First-principles data

Calculations on TiNiSi2 in Pmn21 with DFT-PBEsol yield a maximum first-shell bond length around nickel of 2.538 Å.
Calculations on ordered Ga₀.₇₅Al₀.₂₅N in P3m1, No. 156 (biaxial ε_∥ = +1%, (101̄0) plane) with r2SCAN+rVV10 yield a computed electronic band gap of 2.62 eV. In the lab, Ga0.75Al0.25N (alloy) shows an optical gap of 4.2 eV (film, nanostructure, 10 K, approximate absorption edge, waveguide layer in GaN quantum dot heterostructure, photoluminescence excitation).
With MACE-MPA-0 (machine-learned potential), we obtain for TiSiO4 in F-43m a mean atomic volume of 20.9 A^3/atom.
Calculations on Si₂CGe in P3m1, No. 156 with DFT-PBE yield a lattice constant a of 3.464 Å, a length of lattice vector c of 17.80 Å, a density ρ of 3.791 g/cm³, a mean distance to the closest neighbouring atom of 2.059 Å, a shortest C–neighbor distance in the first coordination shell of 1.905 Å and a maximum first-shell bond length around carbon of 2.075 Å.
Calculations on AlBN₂ in Pmc2₁, No. 26 (uniaxially strained by +3% along [100]) with HSE06@PBE yield a computed electronic band gap of 5.79 eV.
Calculations on Ba₂WVO₆ in Fm3̄m, No. 225 with PBE+U yield a computed lowest unoccupied minus highest occupied band energy on the Brillouin-zone sampling grid (can exceed the band gap, 0 if smaller than 0.1 eV) of 1.20 eV.
With GFN1-xTB (tight binding), we obtain for CoSi in Fm3̄m, No. 225 a mean atomic volume of 13.0 A^3/atom.
With DFT (LDA), we obtain for Hf3Ti2MoN6 in Pm (remark: doubtful: it includes the strain energy of another functional's geometry) a formation energy from the elements of -1.87 eV per atom.